Calculated properties

With RPBE, we obtain for SiO2 (No. 92) (α-cristobalite type, shear plane (010), shear direction [100], other stresses relaxed to zero) (remark: past the peak, where the crystal may have given way; past the first instability in r2SCAN) a true shear stress at a shear strain of 57.8% of 12.2 GPa. With optB88-vdW, we obtain for C (No. 194) (graphite-type structure, (10-10)[-12-10] shear, all other stress components relaxed) (remark: past the first instability in r2SCAN+rVV10) a true shear stress at a shear strain of 1.4% of 6.04 GPa, a true shear stress at a shear strain of 3.5% of 15.0 GPa, a true shear stress at a shear strain of 7% of 29.9 GPa, a true shear stress at a shear strain of 10.5% of 44.3 GPa, a true shear stress at a shear strain of 14% of 58.1 GPa and a true shear stress at a shear strain of 17.5% of 70.9 GPa.